Calculated properties

Formula	Symmetry	Case	Method	Remark	Quadrupole coupling eQVzz/h of ⁹³Nb [MHz]
monoclinic HfO2	P21/c	Nb on Hf's site next to interstitial N, charge -1, spin 1/2, about C1 symmetry, nucleus: Nb with 7 O at 2.00 to 2.33 Å and 1 N at 2.10 Å, part of the defect and with the most spin	PBEsol on HSE06 geometries	not checked against measurements; this charge is never the stable one	64.1